Calculated properties

Mn2Al2PbGe (P4mm) | MACE-MPA-0 (machine-learned potential) | shear modulus (Hill average): 42.57 GPa | Young's modulus (Hill average): 107.1 GPa | elastic constant C11: 132.4 GPa | elastic constant C12: 20.78 GPa | elastic constant C13: 51.54 GPa | elastic constant C33: 167.1 GPa
InBPSb (P3m1) | PET-OMat-S+D3(BJ) (machine-learned potential) | shear modulus (Hill average): 41.39 GPa | Young's modulus (Hill average): 104.0 GPa | elastic constant C11: 126.5 GPa | elastic constant C12: 39.24 GPa | elastic constant C13: 33.12 GPa | elastic constant C33: 185.3 GPa